Cs₂Zn(SO₄)₂·6H₂O Tutton's salt was studied in r2SCAN, where its formation energy relative to the convex hull equals 0.0 meV per atom, its crystal binding energy relative to isolated atoms equals 3.86 eV atom⁻¹ and its density equals 2.90 g/cm³. In the lab, it shows a density of 2.8753 g/cm³ (293 K).
Tin-119 Mössbauer spectra of ZnMnSnO₄ in P4₁22 was studied in r2SCAN, where its isomer shift (IS) at the Sn site relative to CaSnO₃ or SnO₂ equals 0.25 mm/s, its nuclear quadrupole splitting of Sn equals 0.40 mm/s, its electric field gradient Vzz at Sn equals -4.50 ×10²¹ V/m² and its ηQ(Sn) equals 0.67.